{"formula": "pristine TiN (100) facet", "case": "surface Ti atom (bonded to 5 N, and to O of the adsorbate; 0.1 Å below the adsorbate-free surface's top heavy atom) beside intact adsorbed EtCOOH, surface coverage 0.86 nm⁻²", "xc": "r²SCAN+rVV10", "remark": "at best metastable, as a reacted form is lower", "shortest bond length Ti-N [Å]": 2.09, "longest bond length Ti-N [Å]": 2.17, "bond length Ti-O (to the adsorbate) [Å]": 2.17}
{"formula": "amorphous 1:3:6 indium-gallium-zinc oxide", "case": "Zn atom (bonded to 4 O; to 6 O without the defect; 3.92 Å from the defect) at an O vacancy (charge 0; the missing O was bonded to 1 Ga and 3 Zn; nearest metals Zn at 1.5 Å, Zn at 1.6 Å, Zn at 1.9 Å, Ga at 2.6 Å and Zn at 3.1 Å)", "xc": "HSE06 on r²SCAN geometries", "remark": "such values missed their lab check; a learned potential made the glass; includes a lasting rearrangement of the glass", "quadrupole coupling C_Q of ⁶⁷Zn [MHz]": 23.3}
{"formula": "amorphous InGaZnO4 (cooled at 270 K/ps)", "case": "O atom (bonded to 2 In and 2 Ga; to 2 In, 1 Ga and 1 Zn without the defect; 3.61 Å from the defect) at interstitial H (charge -1; as H on metal; nearest metals Zn at 1.7 Å, In at 1.8 Å, Zn at 2.9 Å, Ga at 3.2 Å and In at 3.4 Å)", "xc": "r2SCAN meta-GGA", "remark": "not checked against measurements; a learned potential made the glass; usually not the lowest form at this charge; includes a lasting rearrangement of the glass; without the cell's charged background, about 0.2 eV higher per unit of positive charge; with the core hole its sign may differ", "initial-state O 1s binding-energy shift (relative to its element's mean in the defect-free film) [eV]": -0.17, "initial-state O 1s binding-energy shift (relative to the same atom without the defect) [eV]": -0.52}
{"formula": "CuI", "sg": "P63mc, hexagonal", "xc": "RPBE//rev-vdW-DF2", "remark": "not checked against measurements", "energy of formation (from solid Cu and I₂ gas) [eV/atom]": -0.15}
{"formula": "gaseous GeH3(tBu)", "case": "name: (tert-butyl)germane", "xc": "ωB97M-V without VV10//ωB97X-D3(BJ)", "dipole moment [D]": 0.81}
{"formula": "Br in place of one Si atom 2.3 Å below the Mo/Si-terminated tetragonal MoSi2(110) surface", "xc": "r²SCAN+rVV10 on rescaled rev-vdW-DF2 geometries", "remark": "the same calculation in rev-vdW-DF2 missed its lab check on pure metals", "substitution energy (Br taken from gaseous HBr minus ½ H2, Si returned to solid Si) [eV]": 4.16, "segregation energy (from the like site 4.5 Å deep, negative if this site is favored) [eV]": -0.28}
{"formula": "acid dissociation [WO2(C6H4O2)(OH)(H2O)]⁻ ⇌ [WO3(C6H4O2)(H2O)]²⁻ + H⁺ in aqueous solution", "case": "ligand, in any protonation state: catecholate", "xc": "ωB97M-V/SMD//B3LYP-D4 with 12 explicit outer waters", "remark": "this method missed its lab check; the method's mean absolute error on like measurements is 1.6 log units", "pKa at 25 °C": 7.0, "standard Gibbs energy of reaction at 25 °C [kJ/mol]": 39.8}
{"formula": "amorphous 2:1:1 indium-gallium-zinc oxide", "case": "Ga atom (with a share of the trapped electrons; neighbours O at 1.83, 1.87 and 1.91 Å; nearest metal Ga at 2.64 Å; 1.58 Å from the defect) at an O vacancy (charge 0; the missing O was bonded to 1 In and 2 Ga; nearest metals Ga at 1.6 Å, Ga at 1.6 Å, In at 2.1 Å, Zn at 3.2 Å and In at 3.2 Å)", "xc": "r²SCAN ΔSCF", "remark": "not checked against measurements; a learned potential made the glass", "core-level Ga 2p binding-energy shift (relative to its element's mean in the defect-free film) [eV]": -0.18}
{"formula": "gaseous GeF(NH2)3", "case": "name: triaminofluorogermane", "xc": "ωB97M-V//ωB97X-D3(BJ)", "change in the cation's energy on relaxing from the neutral's geometry [eV]": -1.13}
{"formula": "MgO", "case": "titanium on the magnesium site", "xc": "DD-RSH-CAM", "remark": "less sure for a partly filled d or f shell; the host's gap may be too wide; this method missed its lab check", "transition level above valence band (+2/+1) [eV]": 4.04, "transition level below conduction band (+2/+1) [eV]": 4.49, "transition level above valence band (+1/0) [eV]": 6.23, "transition level below conduction band (+1/0) [eV]": 2.29}
{"formula": "cyclo[CH2CH2CH2CH2CH] adsorbed on Mo(321)", "xc": "RPBE//rev-vdW-DF2", "remark": "the same calculation in rev-vdW-DF2 missed its lab check", "formation energy (against CH4(g) and H2(g)) [eV]": 4.13}
{"formula": "[Ru(C3H5NO2S)(H2O)3]⁺ in aqueous solution", "case": "octahedral, doublet, ligand bound by 1 amine N, 1 carboxyl O and 1 thiol S; ligand, in any protonation state: L-cysteinate", "xc": "B3LYP-D4/C-PCM with 12 explicit outer waters", "mean bond length from Ru to the ligand's carboxyl O [Å]": 2.064, "mean bond length from Ru to the ligand's amine N [Å]": 2.080, "mean bond length from Ru to the ligand's thiol S [Å]": 2.244, "mean bond length from Ru to water [Å]": 2.171, "number of hydrogen bonds donated to the outer waters": 8, "number of hydrogen bonds accepted from the outer waters": 5}
{"formula": "gaseous SiMe2(SiMe3)", "case": "name: dimethyl(trimethylsilyl)silicon", "xc": "ωB97M-V without VV10//ωB97X-D3(BJ)", "remark": "not checked against measurements", "mean static electronic polarizability [Å³]": 18.8}
{"formula": "MgCl2(10-14)", "case": "reaction Mg(NH2)2* → Mg vacancy + Mg(NH2)2(g) at a top Mg atom (originally bonded to 5 Cl), 1.56 nm² cell", "xc": "r²SCAN+rVV10", "remark": "not checked against measurements", "desorption energy of the etch product [eV]": 4.39}
{"formula": "AlN:B (4.17 cat%), layered hexagonal structure with the layers fixed flat", "case": "epitaxially strained to the (0001) plane of the wurtzite phase at 0% biaxial strain, single Al46B2N48 SQS", "xc": "r²SCAN+rVV10", "remark": "not checked against measurements", "energy relative to the wurtzite film [meV per formula unit]": 426.3}
{"formula": "reaction AlCl(AsH3)(g) + e⁻ → Al(AsH3)⁺(g) + Cl(g) + 2e⁻", "xc": "B2GP-PLYP-D3(BJ)//ωB97X-D3(BJ)", "remark": "not checked against measurements", "thermochemical threshold energy at 0 K [eV]": 10.36}
{"formula": "a-Al2O3 (7.2 OH/nm²)", "case": "trimethylaluminium adsorbed on a full inhibitor layer of acetic acid (bound by AcOH + OH* → C2H3O2* + H2O; 5.4 per nm²), less one molecule per cell,, surface cell area 1.11 nm²", "xc": "ωB97M-V//r²SCAN+rVV10", "remark": "not checked against measurements; one patch of a glass that a learned potential made; the reference layer relaxed to a lower form; the slab has a lower form", "molecular adsorption energy (negative if bound) [eV]": -1.53}
{"formula": "the gas-phase ion-pair formation e⁻ + PhCHO → Ph⁻ + HCO⁺ + e⁻", "case": "parent molecule: benzaldehyde", "xc": "ωB97M-V//ωB97X-D3(BJ)", "remark": "not checked against measurements", "thermochemical threshold energy at 0 K [eV]": 11.30}
{"formula": "amorphous In-Zn oxide (In:Zn = 1:3)", "case": "O atom (bonded to 1 In and 2 Zn at 1.89 to 2.12 Å), defect-free, quenched sample 4", "xc": "LAK on r²SCAN geometries", "remark": "such values missed their lab check; a learned potential made the glass", "quadrupole coupling C_Q of ¹⁷O [MHz]": -3.46}
{"formula": "perovskite SrTiO3 with 2 substitutional Y_Ti and 1 V_O in 4 formula units", "case": "most stable configuration found, stress-free, Pm symmetry, pseudocubic setting (a ≤ b ≤ c)", "xc": "DFT (PBEsol)", "remark": "not checked against measurements", "lattice constant a [Å]": 4.043, "lattice constant b [Å]": 4.047, "lattice constant c [Å]": 4.218, "volume per formula unit [Å³]": 69.01, "mean bond angle at the anions that join octahedra [degrees]": 153.1, "largest deviation of a cell angle from 90° [degrees]": 0.2}
{"formula": "amorphous MoO3 with 4.1 OH per nm² (a model of molybdenum's native oxide)", "case": "reaction O-H* + Hf(NEtMe)4 → O-Hf(NEtMe)3* + HNEtMe (Hf(NEtMe)4 = tetrakis(ethylmethylamido)hafnium), 1.46 nm² cell, gas at 10 Pa", "xc": "transition-state theory on r²SCAN+rVV10", "remark": "this method missed its lab check on sticking probabilities; an electron probably moves on adsorption; an upper limit; no saddle was found; one patch of a glass that a learned potential made", "log10 of the net rate per site in s⁻¹, ignoring competing reactions (150 °C)": 4.1, "log10 of the net rate per site in s⁻¹, ignoring competing reactions (250 °C)": 4.1, "log10 of the net rate per site in s⁻¹, ignoring competing reactions (350 °C)": 4.0, "log10 of the net rate per site in s⁻¹, ignoring competing reactions (450 °C)": 4.0}
{"formula": "gaseous MoBr2(CO)", "case": "name: dibromo(carbonyl)molybdenum", "xc": "ωB97X-D3(BJ)", "zero-point energy [eV]": 0.243, "lowest harmonic wavenumber [cm-1]": 16, "highest harmonic wavenumber [cm-1]": 2170}
{"formula": "V_O near the a-ZrO2/a-Al2O3 interface", "case": "a-Al2O3 side, 0.1 Å from interface 1, local coordination 1 Al + 2 Zr, Fermi level at the valence band maximum of a-ZrO2, O2 molecule reference", "xc": "HSE06 hybrid DFT", "remark": "one site in one model; a nearby site is lower; a lower state of another sort isn't counted; not checked against measurements", "formation energy (charge 0) [eV]": 6.53}
{"formula": "aq. reaction yielding CH4 + Si(OSiH3)3(OP(O)(OH)2) from Si(CH3)(OSiH3)3 + H3PO4", "case": "in pure water, 1 M undissociated molecules, continuum solvation only", "xc": "LC-ωPBE-D3(BJ)/SMD//B3LYP-D4", "remark": "checked against only a few measurements", "Gibbs energy of reaction at 25 °C [kJ/mol]": -87.1}
{"formula": "a free-standing (001) film of 10 cation layers cut from rutile (P42/mnm) TiO2", "case": "2×2 cell, with 2 × (O replaced by 2 F) on each face per 84 Å² cell", "xc": "LDA on r²SCAN+rVV10 geometries", "remark": "not checked against measurements", "surface energy (mean of both faces, relative to the crystal and free HF and H2O at 0 K) [J/m2]": 0.70, "energy change from the bare film (per O replaced by 2 F, taking up HF and giving off H2O, negative if favorable) [eV]": -2.335, "magnitude of the difference between its faces' vacuum levels [eV]": 0.01}
{"formula": "β-Ga2O3", "sg": "C2/m, monoclinic", "case": "chromium on the gallium site, Ga site with 4 O ligands, mean bond length 1.84 Å, net spin moment 1 μB when the charge is +2 and 2 μB when it is +1, metastable geometry at charge +1", "xc": "HSE06 hybrid DFT", "remark": "the host also self-traps holes; such energies were too low in their lab check", "vertical photoionization energy (hole release from charge +2) [eV]": 2.28}
{"formula": "clean (0001) facet of Ru", "case": "HfCl4 adsorbed on a full inhibitor layer of diethyl disulfide (bound by Et2S2 → 2 C2H5S*; 2.5 per nm²), less one molecule per cell,, surface cell area 1.57 nm²", "xc": "transition-state theory on optB88-vdW//r²SCAN+rVV10", "remark": "not checked against measurements; with estimated vibrations", "Arrhenius activation energy of molecular desorption (250 °C) [eV]": 2.65, "log10 of the rate constant of molecular desorption in s⁻¹ (150 °C)": -14.0, "log10 of the rate constant of molecular desorption in s⁻¹ (250 °C)": -7.9, "log10 of the rate constant of molecular desorption in s⁻¹ (350 °C)": -3.8}
{"formula": "V_O-2H complex in a-InGaZnO with In:Ga:Zn = 2:1:2", "case": "average over sites, Fermi energy at the conduction band bottom, with respect to ½O2 and ½H2", "xc": "HISS", "remark": "a learned potential made the glass; not checked against measurements", "formation energy (charge +2) [eV]": 3.23, "formation energy (charge 0) [eV]": 4.08}
{"formula": "isolated Na⁰–Cu⁰ atom pair", "case": "collision treated classically, repulsive wall only, lowest state found, as a function of relative translational energy", "xc": "scalar-relativistic MP2", "remark": "not checked against measurements; less sure, as one determinant describes the pair poorly", "momentum-transfer cross section (at 100 eV) [Å²]": 2.73, "momentum-transfer cross section (at 300 eV) [Å²]": 1.60, "momentum-transfer cross section (at 1000 eV) [Å²]": 0.752, "momentum-transfer cross section (at 3000 eV) [Å²]": 0.345}
{"formula": "wurtzite-phase Zn0.67Mg0.33O(0001) layer between two platinum (111) contacts held at the same potential", "case": "8-cation-plane alloy film, zigzag-chain minority-cation order, Pt (fcc) strained to match, abrupt contacts, single-domain state, planes indexed from the contact P points away from", "xc": "r²SCAN+rVV10", "remark": "not checked against measurements", "density of states at the Fermi level in cation plane 7 [per eV per cation]": 0.0068, "density of states at the Fermi level in cation plane 8 [per eV per cation]": 0.031}
{"formula": "bimolecular gas-phase exchange SiBr4 + Al(CH3)3 → SiBr3CH3 + Al(CH3)2Br", "xc": "CCSD(T)//ωB97X-D3(BJ)", "remark": "not checked against measurements", "reaction enthalpy at 298 K [kJ/mol]": -112.2}
{"formula": "bare monoclinic HfO2(-111)", "case": "N atom (in C4H10N; bonded to H and C, and to Hf of the surface) of reacted SiH2(NHtBu)2 (split into C4H12NSi (on Hf and O) and C4H10N (on Hf)), coverage 0.76 per nm²", "xc": "PBEsol ΔSCF on r²SCAN+rVV10 geometries", "remark": "its lab check passed, but had no case like this; other products may be lower", "core-level N 1s binding energy (from the vacuum level of the adsorbate-free surface, calibrated to one measured line) [eV]": 402.28}